Calculated properties

Task: estimate the PBEsol ΔSCF on r2SCAN+rVV10 geometries result for an S atom (in CHOS; bonded to C, and to 3 Ru of the surface) of reacted COS (turned into CHOS (with H from the slab, on Ru)) on Ru(0001), with a full layer of H in fcc hollows (coverage 0.99 per nm²) (remark: not checked against measurements; other products may be lower).
Answer: S 2p3/2 binding energy shift relative to S bonded to C in gas-phase COS (work function of the adsorbate-free surface added) -3.32 eV

Q: What does RPBE ΔSCF on r2SCAN+rVV10 geometries give for an S atom (bonded to 2 Ru and Al of the surface) of reacted COS (split into CO (on Ru) and S (on Al and Ru)) on bare RuAl (110) substrate (surface coverage 1.00 nm⁻²) (remark: not checked against measurements; other products may be lower)?
A: The S 2p3/2 binding energy shift relative to S bonded to C in gas-phase COS (work function of the adsorbate-free surface added) is -4.59 eV.

Task: estimate the PBEsol ΔSCF on r2SCAN+rVV10 geometries result for an S atom (bonded to H and C, and to Co of the surface) of intact adsorbed BuSH on uncovered (111) face of CoSi2 with a terminal silicon–cobalt–silicon trilayer (surface coverage 0.91 nm⁻²) (remark: not checked against measurements).
Answer: core-level S 2p3/2 binding-energy shift (relative to S bonded to H and C in gaseous BuSH, after adding the adsorbate-free surface's work function) -0.34 eV

Q: What does RPBE ΔSCF on r2SCAN+rVV10 geometries give for an S atom (in C4H9S; bonded to C, and to 3 Mo of the surface) of reacted BuSH (split into C4H9S (on Mo) and H (on Mo)) on clean (110) surface of molybdenum (surface coverage 0.89 nm⁻²) (remark: not checked against measurements; other products may be lower)?
A: The core-level S 2p3/2 binding-energy shift (relative to S bonded to H and C in gaseous BuSH, after adding the adsorbate-free surface's work function) is -1.82 eV.

Task: estimate the HSE06 ΔSCF on r2SCAN+rVV10 geometries result for an S atom (in C7H12HfNS; bonded to H and Hf; accepting an H bond from O, donating an H bond to O) of the adsorbed product of the step O-Hf(C5H5)(NMe2)2* + H2S → O-Hf(C5H5)(NMe2)(SH)* + HNMe2 (earlier: HfCp(NMe2)3 binds at O-H and loses NMe2 as HNMe2) on OH-terminated α-cristobalite SiO2(101) bearing 4.9 single Si–OH groups per square nanometer (surface coverage 0.61 nm⁻²) (remark: not checked against measurements; the product may have lower forms).
Answer: ΔEB(S 2p3/2) relative to S bound to 2 H in H2S(g) -2.30 eV

Q: What does PBEsol ΔSCF on r2SCAN+rVV10 geometries give for an S atom (bonded to H and C, and to Hf of the surface) of intact adsorbed MeSH on a-HfO2 functionalized with OH at 6.7 groups/nm² (surface coverage 0.84 nm⁻²) (remark: not checked against measurements; one small patch, and a learned potential made the glass)?
A: The core-level S 2p3/2 binding-energy shift (relative to S bonded to H and C in gaseous MeSH) is -1.11 eV.

Q: What does PBEsol ΔSCF on r2SCAN+rVV10 geometries give for an S atom (in F4S, which has no bond to the surface; bonded to 4 F) of reacted SF6 (split into F4S (with no bond to the surface) and 2 × F (on Si)) on (2×1)-reconstructed Si(100) surface with each dimer atom capped by one H (surface coverage 0.85 nm⁻²) (remark: not checked against measurements; other products may be lower; less sure, as electrons probably drifted into a level that the hole pulls down; a charge-transfer final state, so the main line may lie higher)?
A: The ΔEB(S 2p3/2) relative to S bound to 6 F in SF6(g) is -5.88 eV.

Task: estimate the r2SCAN ΔSCF on r2SCAN+rVV10 geometries result for an S atom (in SH; bonded to H, and to 2 Zr of the surface; accepting an H bond from O) of reacted H2S (split into SH (on Zr) and H (on O)) on hydroxylated monoclinic ZrO2(-111) surface (4.5 bridging OH/nm²) (surface coverage 0.75 nm⁻²) (remark: not checked against measurements; other products may be lower).
Answer: ΔEB(S 2p3/2) relative to S bound to 2 H in H2S(g) -3.73 eV, initial-state contribution to the S 2p3/2 core-level shift relative to S bonded to 2 H in gas-phase H2S -1.13 eV and screening term in ΔEB(S 2p3/2) relative to S bound to 2 H in H2S(g) -2.60 eV

Q: What does PBEsol ΔSCF on r2SCAN+rVV10 geometries give for an S atom (in C2H5S; bonded to C, and to 3 W of the surface) of the adsorbed product of the step EtSH → SEt* + H* (EtSH dissociates at a bond to H) on bare W(110) (coverage 0.88 per nm²) (remark: not checked against measurements; the product may have lower forms)?
A: The core-level S 2p3/2 binding-energy shift (relative to S bonded to H and C in gaseous EtSH, after adding the adsorbate-free surface's work function) is -1.32 eV.

Task: estimate the RPBE ΔSCF on r2SCAN+rVV10 geometries result for an S atom (in C2H5S; bonded to C, and to 2 Si of the surface) of reacted EtSH (split into C2H5S (on Si) and H (on Si)) on clean NiSi(010) surface (indexed in Pnma with b as the shortest axis) (surface coverage 0.89 nm⁻²) (remark: not checked against measurements; the thin slab distorts; the surface is metastable, as it has a lower form; other products may be lower).
Answer: core-level S 2p3/2 binding-energy shift (relative to S bonded to H and C in gaseous EtSH, after adding the adsorbate-free surface's work function) -1.85 eV

Q: What does RPBE ΔSCF on r2SCAN+rVV10 geometries give for an S atom (bonded to 2 H, and to Ir of the surface) of intact adsorbed H2S on 0.25 ML O(fcc)/Ir(111)-(2×2) (surface coverage 0.98 nm⁻²) (remark: not checked against measurements)?
A: The S 2p3/2 BE shift from S with 2 bonded H neighbors in H2S vapor (WF of the adsorbate-free surface added) is -0.89 eV.